First-principles data

[r2SCAN] Ir2Mg3La4 (P2/m): mean atomic volume = 28.0 Å^3/atom
[NEVPT2] Ti3Mg2O8 (P63mc): Ni²⁺ ³A_2 → ³T_2 transition energy = 1.006 eV, E(³T_1(F)) of Ni²⁺ = 1.71 eV, Ni²⁺ ³T_1(P) band position = 3.32 eV
[HSE06+D3] Sc2TeSe2 (Immm): theoretical minimum direct band gap = 1.96 eV, theoretical fundamental gap including spin–orbit effects = 0.89 eV, crystallographic density Dx = 4.95 g cm⁻³, decomposition energy (negative if stable) = 50 meV/atom
[r2SCAN] AgCsCO3 (Ibca), (001) surface: surface energy = 0.11 J/m2
[HSE06] La(HCO2)3 (R3m): theoretical minimum direct band gap = 6.14 eV
[r2SCAN] YSbSe3 (Pnma), (100) surface: surface energy = 0.21 J/m2
[r2SCAN] Nb5TiC5 (C2/m): net magnetization = 0.00 μB per atom
[r²SCAN+rVV10] In3Hg8K3 (Immm), (114) surface: work function = 3.38 eV
[r2SCAN] Y12Ni6Cd (Im-3), (111) surface, slab: large: r2SCAN Ead(H2O) = -0.94 eV, r2SCAN Ead(NH3) = -1.04 eV, adsorption energy of H2O relative to that of NH3 at the r²SCAN level = 0.105 eV
[r2SCAN] Pt2Te (Pnma): heat of formation = -0.09 eV atom⁻¹
[r2SCAN] Rh2CaB2 (I4/mmm): net magnetization = 0.00 μB per atom
[GW (G₀W₀@r²SCAN)] ordered ZnSe0.2S0.8 (I-4m2), start: r²SCAN: theoretical band gap = 3.36 eV
[r2SCAN] AlLa3C3 (Pmma): mean atomic volume = 22.0 Å^3/atom
[r2SCAN] Rb2GeTe5 (I4/mcm): heat of formation = -0.59 eV atom⁻¹
[r2SCAN] CuTi2Si2 (C2/m), (112) surface, slab: large: F adsorption energy (r2SCAN) = -1.87 eV
[BEEF-vdW, on RPBE's structures] MoSi2-type Hf2Cu (I4/mmm), (001) surface: ΔE_OH* (BEEF-vdW) = -1.53 eV, Cl adsorption energy (BEEF-vdW) = -2.07 eV, difference in adsorption energies (Cl minus OH) at the BEEF-vdW level = -0.54 eV
[r2SCAN] ordered Mg0.25Zn0.75O (Pmn21), (100) surface: surface energy = 1.26 J/m2
[r2SCAN] NiCoY (Imma), (031) surface: work function = 3.30 eV
[r2SCAN] CoSc3C4 (Immm), (001) surface: surface energy = 1.96 J/m2
[r2SCAN] In3Ti4 (P63/m): mean atomic volume = 19.2 Å^3/atom
[r2SCAN] BeLi2Cl4 (Pnma): heat of formation = -1.90 eV atom⁻¹; vs lab value: BeLi2Cl4 (phase not stated): formation enthalpy -1320 kJ/mol (298 K)
[HSE06] Ta2O5 (Pmmn): heat of formation = -2.94 eV atom⁻¹; vs lab value: Ta2O5 (phase not stated): formation enthalpy -2091.6 kJ/mol (298 K)
[HSE06+D3] HgK4As2 (R-3m): theoretical minimum direct band gap = 1.60 eV, theoretical fundamental gap including spin–orbit effects = 1.51 eV, crystallographic density Dx = 3.37 g cm⁻³, decomposition energy (negative if stable) = -52 meV/atom
[r²SCAN+rVV10] C6H5O4N2F (P21/c): self-trapped hole level depth = 1.17 eV, self-trapping energy EST of a hole = 0.508 eV